Task: estimate the HSE result for Al on Hf's site next to Sc on Hf's site in HfO2 (Pca21).
Answer: complex binding energy for EF at midgap (positive means attraction) -0.08 eV and complex binding energy for EF at the CBM (positive means attraction) -0.08 eV

Q: What does HSE give for C on Si's site next to Ga on Si's site in alpha-quartz SiO2 (P3221)?
A: The complex binding energy for C_Si (q = 0) + Ga_Si (q = 0) ⇌ (C_Si-Ga_Si) (q = 0) (positive means attraction) is 1.23 eV and the complex binding energy for C_Si (q = 0) + Ga_Si (q = -1) ⇌ (C_Si-Ga_Si) (q = -1) (positive means attraction) is 0.51 eV.

Task: estimate the PBE0 result for the Va_O-H_i complex in α-Al2O3 (R-3c).
Answer: complex binding energy for Va_O (q = +2) + H_i (q = +1) ⇌ (Va_O-H_i) (q = +3) (positive means attraction) -0.07 eV, complex binding energy for Va_O (q = 0) + H_i (q = -1) ⇌ (Va_O-H_i) (q = -1) (positive means attraction) 0.46 eV and complex binding energy for Va_O (q = -2) + H_i (q = -1) ⇌ (Va_O-H_i) (q = -3) (positive means attraction) 0.63 eV

Task: estimate the HSE result for Ga on Al's site next to O on N's site in wurtzite AlN (P63mc).
Answer: complex binding energy for EF at the VBM (positive means attraction) 0.00 eV, complex binding energy for EF at midgap (positive means attraction) 0.00 eV, complex binding energy for EF at the CBM (positive means attraction) 1.16 eV and complex binding energy for neutral pair from neutral constituents (positive means attraction) 0.60 eV